[HSE06 on r2SCAN geometries] amorphous InGaZnO4 (a-InGaZnO4), Ga atom (bonded to 5 O at 1.89 to 2.04 Å), defect-free, melt-quenched sample 6 (remark: such values missed their lab check; a learned potential made the glass): quadrupole coupling C_Q of ⁷¹Ga = 11.5 MHz
[r2SCAN] tetragonal BaTiO3 in P4mm, Ru on Ba's site (remark: the perfect host is probably unstable at 0 K): distance from the Ru atom to its nearest neighbour, O (charge +6) = 1.62 Å, displacement of the Ru atom from the lattice site (charge +6) = 1.07 Å, distance from the Ru atom to its nearest neighbour, O (charge +4) = 1.62 Å, displacement of the Ru atom from the lattice site (charge +4) = 1.07 Å, distance from the Ru atom to its nearest neighbour, O (charge +2) = 1.94 Å, displacement of the Ru atom from the lattice site (charge +2) = 1.17 Å
[HSE06-D3(BJ)//r2SCAN+rVV10] OH-terminated SiO2(101) (α-cristobalite, single silanols, 4.9 OH nm⁻²), etch step (*CH2)SiF2(CH3) + HF(g) + NH3(g) → *CH3 + NH3(g) + SiF3(CH3)(g) (HF breaking the last Si-C back bond, with NH3 as the proton's relay), computational cell spanning 1.63 nm² in the surface plane (remark: r2SCAN+rVV10 missed its lab check on barriers; a higher saddle may lie on the way; the saddle covers only a later part of the step): transition-state energy (relative to the separated reactants) = 0.14 eV
[DLPNO-CCSD(T)/CBS//B3LYP-D4 plus ωB97M-V/SMD solvation] aq. reaction producing SiH3(NH2) + SiF(OH)3 from HF + Si(OH)3(NHSiH3), 1 M undissociated species in pure water, implicit solvent only (remark: checked against only a few measurements; the continuum hydrates HF too weakly): Gibbs energy of reaction at 25 °C = -71.5 kJ/mol
[r2SCAN] alpha-Al2O3 in R-3c, Ge on Al's site next to a vacancy of O, charge -1, atom: Al with 5 O at 1.86 to 2.01 Å, 1.8 Å from the defect (remark: the vacancy's electrons may be shared out unevenly): Bader charge of Al (ground state) = 1.76 e, change in the Bader charge of Al (from the perfect crystal) = -0.76 e
[optB88-vdW//rev-vdW-DF2] the reaction TiHI3* → TiI3* + H* on Al-terminated γ-TiAl(110) (remark: this method puts whole depositions too far uphill): reaction energy (each species adsorbed separately) = -0.05 eV
[HSE06 (partly with r2SCAN force constants) + T-matrix] silicon, substitutional vanadium impurity, charge state -1, 2 unpaired electrons (remark: not checked against measurements; leaves out scattering by the defect's spin or reorientation; from a small supercell, whose images affect the defect strongly): resonant phonon-scattering frequency = 3.0 THz
[r2SCAN] AlN in P63mc, ordered alloy with C on 1 of 8 Al sites, wurtzite structure, neutral Al7CN8 cell of symmetry P3m1, in shear on (10-10) along [-12-10], other stresses relaxed (remark: not checked against measurements; run without spin, though a magnetic state lies lower at the highest stress; earlier instabilities weren't tested): ideal shear strength (first peak of the true stress) = 18.9 GPa, engineering shear strain at the peak stress = 21 %, change in the ideal shear strength from the pure host's = -5.2 %
[LAK on r2SCAN geometries] a-InZnO (In:Zn = 1:5), Zn atom (bonded to 5 O; 3.98 Å from the defect) at an O vacancy holding one H (charge +1; as H on metal; the missing O was bonded to 1 In and 4 Zn; nearest metals Zn at 1.8 Å, Zn at 2.2 Å, In at 2.2 Å, Zn at 2.6 Å and Zn at 2.7 Å) (remark: such values missed their lab check; a learned potential made the glass): quadrupole coupling C_Q of ⁶⁷Zn = 11.8 MHz
[rev-vdW-DF2] the reaction SiHBr* → SiH* + Br* on Si-terminated NbSi2(10-12) (remark: an earlier saddle may be higher): Si-Br distance in the transition state (breaking bond) = 3.12 Å, magnitude of the transition state's imaginary frequency (rigid slab) = 66 cm-1, net Bader charge on the adsorbate in the transition state = -0.57 e, zero-point correction to the forward barrier = -0.01 eV
[r2SCAN+rVV10] polar orthorhombic (Pca21) Hf0.5Zr0.5O2 with Ga on 6.25% of the cation sites and compensating vacancies on 1.56% of the O sites, (001) film at -2% biaxial strain, one quasi-random Hf15Zr15Ga2O63 cell, single domain, axis 1 the long one and 3 along the polarization as counted from fluorite (remark: not checked against measurements): piezoelectric constant e33 = -0.47 C/m², piezoelectric constant e31 = -0.47 C/m², piezoelectric constant e32 = -1.62 C/m², piezoelectric constant e15 = 0.04 C/m², piezoelectric constant e24 = 0.97 C/m²
[PBEsol] vacancy-compensated Mg-doped HfO2 (monoclinic, P21/c) with 6.25% Mg on cation sites and 3.12% vacancies on O sites, no applied stress, one SQS realization with cell contents Hf30Mg2O62 (remark: not checked against measurements): shortest edge of the pseudocubic cell = 5.105 Å, middle edge of the pseudocubic cell = 5.147 Å, longest edge of the pseudocubic cell = 5.272 Å